Computed values

Formula & Symmetry & System & Theory & Remark & Result \\
\hline
zircon-type hafnium(IV) silicate & - & Si monovacancy, charge +2, spin 2, about Cs symmetry, nucleus: O with 2 Hf at 2.08 to 2.13 Å and 1 O at 2.20 Å, with the most spin & DD-PBE0 on HSE06 geometries & a lower, rearranged state exists; the state is in doubt & isotropic ¹⁷O hyperfine coupling a -13.8 MHz; axial ¹⁷O hyperfine coupling b (A∥ = a + 2b) -32.4 MHz; quadrupole coupling eQVzz/h of ¹⁷O -15.1 MHz; net spin on the atom (in its Voronoi cell) 0.873 electrons \\
ferroelectric orthorhombic hafnium(IV) oxide & - & In substituting for Hf, charge -2, spin 1/2, about C1 symmetry, nucleus: O with 2 Hf at 2.03 Å and 1 In at 2.15 Å, 2.15 Å from the atom with the most spin & r²SCAN on HSE06 geometries & this charge is never the stable one; the electron may be partly the host's own; in a test radical the isotropic part was over 25% off the all-electron value & isotropic ¹⁷O hyperfine coupling a -104 MHz; axial ¹⁷O hyperfine coupling b (A∥ = a + 2b) -8.01 MHz \\
beta-gallium sesquioxide & #12 & complex formed by Fe substituting for Ga and Si substituting for Ga, charge +1, spin 5/2, on the Ga site with 4 O at a mean 1.84 Å and the Ga site with 6 O at a mean 2.00 Å, about Cs symmetry, nucleus: O with 2 Ga at 1.83 to 1.94 Å and 1 Fe at 1.95 Å, 1.95 Å from the atom with the most spin, mean of 2 alike & DD-PBE0 on HSE06 geometries & - & isotropic ¹⁷O hyperfine coupling a -13.3 MHz; axial ¹⁷O hyperfine coupling b (A∥ = a + 2b) -2.60 MHz; quadrupole coupling eQVzz/h of ¹⁷O 4.41 MHz; net spin on the atom (in its Voronoi cell) 0.137 electrons \\
monoclinic zirconium(IV) oxide & #14 & complex formed by Cl substituting for O and Ta substituting for Zr, charge -1, spin 1/2, on the O site with 3 Zr at a mean 2.09 Å, about C1 symmetry, nucleus: O with 3 Zr at 2.08 to 2.27 Å and 1 Ta at 2.16 Å, 2.16 Å from the atom with the most spin & DD-PBE0 on HSE06 geometries & this charge is never the stable one & isotropic ¹⁷O hyperfine coupling a 0.33 MHz; axial ¹⁷O hyperfine coupling b (A∥ = a + 2b) -4.23 MHz; quadrupole coupling eQVzz/h of ¹⁷O -1.89 MHz; net spin on the atom (in its Voronoi cell) 0.041 electrons \\
hafnium zirconate (HfZrO$_4$) & #7 & complex formed by Al substituting for Zr and W substituting for Hf, polar orthorhombic phase, Hf and Zr in alternate (001) planes, charge -2, spin 3/2, about C1 symmetry, nucleus: O with 1 Al at 1.87 Å, 1 W at 2.09 Å and 1 Zr at 2.15 Å, 2.09 Å from the atom with the most spin & DD-PBE0 on HSE06 geometries & - & isotropic ¹⁷O hyperfine coupling a -4.34 MHz; axial ¹⁷O hyperfine coupling b (A∥ = a + 2b) 3.01 MHz; quadrupole coupling eQVzz/h of ¹⁷O 3.32 MHz; net spin on the atom (in its Voronoi cell) 0.123 electrons \\
alpha-aluminum(III) oxide & - & complex formed by C substituting for O and Si substituting for Al, charge +1, spin 1, about C1 symmetry, nucleus: O with 4 Al at 1.85 to 1.99 Å, 2.66 Å from the atom with the most spin & hybrid DFT (HSE06) & - & isotropic ¹⁷O hyperfine coupling a -8.88 MHz; axial ¹⁷O hyperfine coupling b (A∥ = a + 2b) -4.15 MHz; quadrupole coupling eQVzz/h of ¹⁷O 2.24 MHz; field-gradient asymmetry η 0.40; net spin on the atom (in its Voronoi cell) 0.047 electrons; net s spin on the atom (in its PAW sphere) 0.002 electrons \\
alpha-quartz SiO2 & P3221 & B on Si's site next to S on O's site, charge +2, spin 1/2, about C1 symmetry, nucleus: O with 2 Si at 1.60 to 1.65 Å, 2.97 Å from the atom with the most spin & PBEsol on HSE06 geometries & - & isotropic ¹⁷O hyperfine coupling a -10.2 MHz; axial ¹⁷O hyperfine coupling b (A∥ = a + 2b) -2.52 MHz; quadrupole coupling eQVzz/h of ¹⁷O -5.30 MHz; net spin on the atom (in its Voronoi cell) 0.017 electrons \\
MgO & Fm-3m & Ni on Mg's site, charge -1, spin 1/2, about D2h symmetry, nucleus: O with 5 Mg at 1.98 to 2.08 Å and 1 Ni at 2.26 Å, 2.26 Å from the atom with the most spin, mean of 2 alike & r²SCAN on HSE06 geometries & in a test radical the isotropic part was over 25% off the all-electron value & isotropic ¹⁷O hyperfine coupling a -3.75 MHz; axial ¹⁷O hyperfine coupling b (A∥ = a + 2b) -2.17 MHz \\